Simulation summary

r²SCAN gives tetragonal CuNaF₄ (space group P4/mbm) a magnetization M of 0.00 Bohr magnetons per atom.